- Si: the Si(001) surface with 1 C, 3 O and 2 H added, structure 781414: r2SCAN energy change from the start -0.82 eV
- WS2: monolayer WS2 with 1 O and 2 H added, and 2 W removed, structure 2048aa: r2SCAN energy change from the start -0.14 eV
- SiO2: α-quartz with 1 O and 1 H added, in charge state +1, structure cfa04f: PBEsol energy change from the start 0.32 eV
- SiC: 4H-SiC with 3 H added and 1 Si removed, in charge state +1, structure 05eeeb: PBEsol energy change from the start -8.09 eV